Simulation summary

crystal, space group, theory, result
PtNi6Sb, P-6m2, r2SCAN, absolute local spin moment on Ni including SOC 0.53 μ_B; absolute local spin moment on Pt including SOC 0.29 μ_B; total spin mag. moment incl. SO coupling 3.24 μB per formula unit
Sc2NpO6, P42/mnm, r2SCAN, absolute local spin moment on Np including SOC 0.95 μ_B